r²SCAN run on Ru substituting for Al at the metastable form of the coincidence interface of RuAl(110) with O-terminated α-quartz SiO2(0001), most stable site, one antisite atom per 1.26 nm², matched at 10:6 surface cells, rotated by 0°, SiO2 strained by 1.1% and -1% (remark: an idealized interface, with no sites tried inside the SiO2; the partner has distorted; the clean interface may be only metastable; the host has moments that may be an artifact; the interface was relaxed in a higher electronic state) finished: nearest-neighbour Ru-Ru distance of the antisite atom = 2.46 Å, smallest Ru-Al interatomic spacing involving the antisite atom = 3.01 Å, Ru antisite Bader charge = 0.04 e, Hirshfeld atomic magnetic moment of the Ru antisite atom = 0.09 μB, Voronoi volume of the Ru antisite = 14.3 Å^3